Task: estimate the GGA-PBEsol result for B2 CaCd [Pm-3m].
Answer: electrical resistivity anisotropy ratio (max/min) 1.00, electron-phonon resistivity at 300 K along the direction of highest conductivity 11.08 μΩ-cm, square-wire resistivity ρ (w = 8 nm, T = 300 K) 18.3 μΩ-cm, Drude scattering time τ at 300 K 11.7 fs, plasma frequency (PBEsol) 6.15 eV and ρph(77 K) from Ziman's resistivity formula 2.39 μΩ-cm

Q: What does GGA-PBEsol give for SrMgIn3 [I-4m2]?
A: The electrical resistivity anisotropy ratio (max/min) is 2.01, the electron-phonon resistivity at 300 K along the direction of highest conductivity is 17.32 μΩ-cm, the square-wire resistivity ρ (w = 8 nm, T = 300 K) is 37.1 μΩ-cm, the Drude scattering time τ at 300 K is 13.0 fs, the plasma frequency (PBEsol) is 4.25 eV and the ρph(77 K) from Ziman's resistivity formula is 4.46 μΩ-cm.

Task: estimate the GGA-PBEsol result for Ac2Ni2I [P-6m2].
Answer: electrical resistivity anisotropy ratio (max/min) 4.55, electron-phonon resistivity at 300 K along the direction of highest conductivity 45.68 μΩ-cm and square-wire resistivity ρ (w = 8 nm, T = 300 K) 61.5 μΩ-cm

Q: What does GGA-PBEsol give for ScPt5Al2 [I4/mmm]?
A: The electrical resistivity anisotropy ratio (max/min) is 1.42, the electron-phonon resistivity at 300 K along the direction of highest conductivity is 9.60 μΩ-cm, the square-wire resistivity ρ (w = 8 nm, T = 300 K) is 29.0 μΩ-cm, the Drude scattering time τ at 300 K is 24.6 fs, the plasma frequency (PBEsol) is 4.08 eV and the ρph(77 K) from Ziman's resistivity formula is 2.26 μΩ-cm.

Task: estimate the GGA-PBEsol result for LuNiPH [P4/nmm].
Answer: electrical resistivity anisotropy ratio (max/min) 1.36, electron-phonon resistivity at 300 K along the direction of highest conductivity 19.44 μΩ-cm and square-wire resistivity ρ (w = 8 nm, T = 300 K) 31.2 μΩ-cm

Q: What does GGA-PBEsol give for YCo2B2 [I4/mmm]?
A: The electrical resistivity anisotropy ratio (max/min) is 1.76, the electron-phonon resistivity at 300 K along the direction of highest conductivity is 8.10 μΩ-cm and the square-wire resistivity ρ (w = 8 nm, T = 300 K) is 18.3 μΩ-cm.

Q: What does GGA-PBEsol give for La3GaCl3 [Pm-3m]?
A: The electrical resistivity anisotropy ratio (max/min) is 1.00, the electron-phonon resistivity at 300 K along the direction of highest conductivity is 28.33 μΩ-cm, the square-wire resistivity ρ (w = 8 nm, T = 300 K) is 80.1 μΩ-cm, the Drude scattering time τ at 300 K is 28.8 fs, the plasma frequency (PBEsol) is 2.45 eV and the ρph(77 K) from Ziman's resistivity formula is 5.07 μΩ-cm.

Q: What does GGA-PBEsol give for Hf3N [R-3c]?
A: The electrical resistivity anisotropy ratio (max/min) is 1.99, the electron-phonon resistivity at 300 K along the direction of highest conductivity is 39.06 μΩ-cm, the square-wire resistivity ρ (w = 8 nm, T = 300 K) is 49.1 μΩ-cm, the Drude scattering time τ at 300 K is 8.7 fs, the plasma frequency (PBEsol) is 3.10 eV and the ρph(77 K) from Ziman's resistivity formula is 9.53 μΩ-cm.

Task: estimate the GGA-PBEsol result for epsilon-Ni3N.
Answer: electrical resistivity anisotropy ratio (max/min) 2.59, electron-phonon resistivity at 300 K along the direction of highest conductivity 15.44 μΩ-cm, square-wire resistivity ρ (w = 8 nm, T = 300 K) 22.1 μΩ-cm, Drude scattering time τ at 300 K 21.3 fs, plasma frequency (PBEsol) 2.96 eV and ρph(77 K) from Ziman's resistivity formula 3.32 μΩ-cm

Q: What does GGA-PBEsol give for Pd5CdP [P4/mmm]?
A: The electrical resistivity anisotropy ratio (max/min) is 1.19, the electron-phonon resistivity at 300 K along the direction of highest conductivity is 9.59 μΩ-cm and the square-wire resistivity ρ (w = 8 nm, T = 300 K) is 21.2 μΩ-cm.

Task: estimate the GGA-PBEsol result for Th2NiC2 [I4/mmm].
Answer: electrical resistivity anisotropy ratio (max/min) 1.51, electron-phonon resistivity at 300 K along the direction of highest conductivity 21.29 μΩ-cm, square-wire resistivity ρ (w = 8 nm, T = 300 K) 45.8 μΩ-cm, Drude scattering time τ at 300 K 25.5 fs, plasma frequency (PBEsol) 2.64 eV and ρph(77 K) from Ziman's resistivity formula 2.78 μΩ-cm

Q: What does GGA-PBEsol give for Ti2ZnN [P63/mmc]?
A: The electrical resistivity anisotropy ratio (max/min) is 1.72, the electron-phonon resistivity at 300 K along the direction of highest conductivity is 27.22 μΩ-cm, the square-wire resistivity ρ (w = 8 nm, T = 300 K) is 39.7 μΩ-cm, the Drude scattering time τ at 300 K is 11.4 fs, the plasma frequency (PBEsol) is 3.68 eV and the ρph(77 K) from Ziman's resistivity formula is 4.46 μΩ-cm.

Q: What does GGA-PBEsol give for CsTi2Bi2H [P4/mmm]?
A: The electrical resistivity anisotropy ratio (max/min) is 17.01, the electron-phonon resistivity at 300 K along the direction of highest conductivity is 16.84 μΩ-cm, the square-wire resistivity ρ (w = 8 nm, T = 300 K) is 29.2 μΩ-cm, the Drude scattering time τ at 300 K is 15.6 fs, the plasma frequency (PBEsol) is 3.57 eV and the ρph(77 K) from Ziman's resistivity formula is 4.14 μΩ-cm.

Task: estimate the GGA-PBEsol result for Ni3Hg2S2 [R-3m].
Answer: electrical resistivity anisotropy ratio (max/min) 2.36, electron-phonon resistivity at 300 K along the direction of highest conductivity 15.99 μΩ-cm, square-wire resistivity ρ (w = 8 nm, T = 300 K) 31.9 μΩ-cm, Drude scattering time τ at 300 K 20.4 fs, plasma frequency (PBEsol) 3.48 eV and ρph(77 K) from Ziman's resistivity formula 3.29 μΩ-cm

Q: What does GGA-PBEsol give for La2PI2 [P-3m1]?
A: The electrical resistivity anisotropy ratio (max/min) is 43.04, the electron-phonon resistivity at 300 K along the direction of highest conductivity is 28.07 μΩ-cm, the square-wire resistivity ρ (w = 8 nm, T = 300 K) is 46.3 μΩ-cm, the Drude scattering time τ at 300 K is 16.5 fs, the plasma frequency (PBEsol) is 2.67 eV and the ρph(77 K) from Ziman's resistivity formula is 7.32 μΩ-cm.

Task: estimate the GGA-PBEsol result for Ce3BC3 [P4/mmm].
Answer: electrical resistivity anisotropy ratio (max/min) 7.11, electron-phonon resistivity at 300 K along the direction of highest conductivity 15.74 μΩ-cm, square-wire resistivity ρ (w = 8 nm, T = 300 K) 31.6 μΩ-cm, Drude scattering time τ at 300 K 27.8 fs, plasma frequency (PBEsol) 2.82 eV and ρph(77 K) from Ziman's resistivity formula 2.02 μΩ-cm

Q: What does GGA-PBEsol give for KCu4S3 [P4/mmm]?
A: The electrical resistivity anisotropy ratio (max/min) is 5.54, the electron-phonon resistivity at 300 K along the direction of highest conductivity is 47.73 μΩ-cm and the square-wire resistivity ρ (w = 8 nm, T = 300 K) is 70.9 μΩ-cm.

Task: estimate the GGA-PBEsol result for Ag6CdSb [Pmm2].
Answer: electrical resistivity anisotropy ratio (max/min) 1.73, electron-phonon resistivity at 300 K along the direction of highest conductivity 7.49 μΩ-cm, square-wire resistivity ρ (w = 8 nm, T = 300 K) 17.2 μΩ-cm, Drude scattering time τ at 300 K 13.2 fs, plasma frequency (PBEsol) 6.12 eV and ρph(77 K) from Ziman's resistivity formula 2.07 μΩ-cm

Task: estimate the GGA-PBEsol result for Ti3Ir2Ga3 [P-62m].
Answer: electrical resistivity anisotropy ratio (max/min) 1.71, electron-phonon resistivity at 300 K along the direction of highest conductivity 55.65 μΩ-cm and square-wire resistivity ρ (w = 8 nm, T = 300 K) 71.1 μΩ-cm